First-principles data

Calculations on the (1 0 0) surface of ThCr2Si2-type RbCo2Se2 (7.6 Å film) with r²SCAN yield a surface energy γ of 0.4 J/m².
Calculations on the (0 1 0) surface of Pd5Sn2 in Ibam, orthorhombic (12.5 Å film) with HSE (remark: doubtful: it includes the strain energy of another functional's geometry) yield a surface energy γ of 1.4 J/m².
With EAM (force field), we obtain for the (001) surface of AgAl in Fd-3m (6.0 Å film) a surface energy γ of 1.0 J/m².
With GGA-PBEsol, we obtain for the (1 1 0) surface of Hf3MnN in Cmcm, orthorhombic (6.2 Å film) a surface energy γ of 2.2 J/m².
With HSE, we obtain for the (11-20) surface of V4GeSiN2 in P-6m2, hexagonal (5.9 Å film) (remark: doubtful: it includes the strain energy of another functional's geometry) a surface energy γ of 2.0 J/m².
Calculations on the (11-20) surface of B4P3As in P3m1, trigonal (6.5 Å film) with optPBE-vdW (remark: doubtful: it includes the strain energy of another functional's geometry) yield a surface energy γ of 1.6 J/m².
With HSE, we obtain for the (0 0 1) surface of PtPd2Cu in Cmcm, orthorhombic (5.7 Å film) (remark: doubtful: it includes the strain energy of another functional's geometry) a surface energy γ of 1.6 J/m².
Calculations on the (1 0 0) surface of YPt2Cu in I4/mmm, tetragonal (8.2 Å film) with r²SCAN yield a surface energy γ of 1.6 J/m².
With r²SCAN, we obtain for the (100) surface of Zr4N3 in I4/mmm (11.4 Å film) a surface energy γ of 1.6 J/m².
With r2SCAN+D4, we obtain for the (0 1 0) surface of monoclinic Ba2BiSbO6 (9.0 Å film) (remark: doubtful: it includes the strain energy of another functional's geometry) a surface energy γ of 1.1 J/m².
Calculations on the (0 1 0) surface of TlHClBr in Cm, monoclinic (10.0 Å film) with optB88-vdW (remark: doubtful: it includes the strain energy of another functional's geometry) yield a surface energy γ of 0.2 J/m².
With GGA-PBEsol, we obtain for the (0 0 1) surface of Ta2WC3 in I4/mmm, tetragonal (19.8 Å film) a surface energy γ of 1.5 J/m².